Computed values

Calculations on cubic B$_{4}$As$_{3}$P [P$\bar{4}$3m] with GGA-PBEsol yield an atomic volume of 13.1 Å^3/atom.
With r²SCAN, we obtain for CaScNi2Al4 [Amm2] an atomic volume of 16.9 Å^3/atom.
Calculations on monoclinic Ba$_{2}$Y$_{2}$O$_{5}$ [C2/m] with MACE-MPA-0+D3(BJ) (machine-learned potential) yield an atomic volume of 17.6 Å^3/atom.
With HSE, we obtain for LiAlS2 [I-42d] an atomic volume of 19.7 Å^3/atom.